Q: What does HSE give for the copper-silicon pair (Cu_i–Si_Hf) in monoclinic hafnium oxide [P2_1/c, no. 14] (charge 0, spin 1/2, about C1 symmetry, nucleus: Cu with 5 O at 2.02 to 2.23 Å, 1 Si at 2.16 Å and 2 Hf at 2.71 to 2.81 Å, part of the defect and with the most spin) (remark: transition-metal guests' couplings missed their lab check; the orbital term is left out, and may be large)?
A: The axial ⁶³Cu hyperfine coupling b (A∥ = a + 2b) is 172 MHz.